Simulation summary

formula & symmetry & theory & result \\
\hline
KNpO$_2$(PO$_4$) & P4/nmm & DFT (PBE) & volume 19 Å3/atom \\
KAuCl3 & #139 & HSE06 hybrid DFT & theoretical energy gap 0.6 eV \\